Calculated properties

DFT (r2SCAN) predicts that Cu3Ag (space group R-3m) has a density of states at the Fermi level of 0.28 per eV per atom. DFT (r2SCAN) predicts that Sc6SiTe5 (space group C2/m) has a density of states at the Fermi level of 0.62 per eV per atom. DFT (r2SCAN) gives YPd (space group Cmcm) a density of states at the Fermi level of 0.65 per eV per atom. DFT (r2SCAN) predicts that SrMgAg4Al2 (space group R-3m) has a density of states at the Fermi level of 0.38 per eV per atom. DFT (r2SCAN) gives Fe2Rh9Pd (space group P4/mmm) a density of states at the Fermi level of 1.15 per eV per atom. DFT (r2SCAN) gives Ti2Mo13 (space group P-1) a density of states at the Fermi level of 0.50 per eV per atom. DFT (r2SCAN) gives Zn3GaCr8S16 (space group R3m) a density of states at the Fermi level of 0.24 per eV per atom. r2SCAN+rVV10 gives Y6Sn2BiTe3 (space group C2/m) a density of states at the Fermi level of 0.20 per eV per atom. r2SCAN+U predicts that Sr3Fe2RuO9 (space group P-3m1) has a density of states at the Fermi level of 0.070 per eV per atom. DFT (r2SCAN) gives MnPt5 (space group C2/m) a density of states at the Fermi level of 1.05 per eV per atom. DFT (r2SCAN) gives Y6Pt2Al (space group Immm) a density of states at the Fermi level of 0.74 per eV per atom. DFT (r2SCAN) predicts that La3CuGa3 (space group C2/m) has a density of states at the Fermi level of 0.55 per eV per atom.